Task: estimate the r2SCAN+rVV10 shifted to the HSE06 gap result for NaAgPuBr6 [P-31c].
Answer: long-wavelength refractive index 2.12, ε_inf 4.51, n(589 nm) 2.48, long-wavelength Δn 0.084, birefringence (λ = 589 nm) 0.312 and photon energy at which the direct absorption coefficient reaches 1 μm⁻¹ 1.65 eV

Task: estimate the r2SCAN+rVV10 result for C12H10ClIN2 [P-1, no. 2].
Answer: 2p orbital population per C atom (occupied states) 2.7, centre of gravity of the occupied C 2p states with respect to the top of the valence band -5.56 eV, 1s orbital population per H atom (occupied states) 0.7, centre of gravity of the occupied H 1s states with respect to the top of the valence band -6.54 eV, 2p orbital population per N atom (occupied states) 2.7 and centre of gravity of the occupied N 2p states with respect to the top of the valence band -5.40 eV

Q: What does r2SCAN give for Sr2AgGa5 [Cmcm]?
A: The ρ × λ (worst axis) is 50.8 ×10⁻¹⁶ Ω m².

Task: estimate the r2SCAN+rVV10 result for sodium indium uranium telluride (Na2InUTe4) [P2/m, no. 10].
Answer: unsigned on-site spin magnetic moment (U, w/ SOC) 2.37 μ_B

Q: What does r2SCAN+rVV10 give for barium silver sulfide (BaAgS5) [C2/c, no. 15]?
A: The absorption cross section per unit volume of a small sphere in water from 400 to 700 nm is 6.1 μm²/μm³ and the absorption cross section per unit volume of a small sphere in water from 700 to 1350 nm is 11 μm²/μm³.

Q: What does r2SCAN+U+rVV10 give for mercury manganese bromide (HgMn5Br12) [C2/m, no. 12]?
A: The volume is 27 A^3/atom.

Task: estimate the r2SCAN+rVV10 result for C7H15BF3N3O3S [P-1, no. 2].
Answer: E_hull 362 meV/atom, crystal binding energy relative to isolated atoms 4.27 eV/atom and density 1.60 g/cm³

Task: estimate the r2SCAN result for rhodium platinum silicide (RhPtSi) [F-43m, no. 216].
Answer: D(EF) with spin-orbit interaction 0.32 per eV per atom and atomization energy per atom with SOC 5.86 eV/atom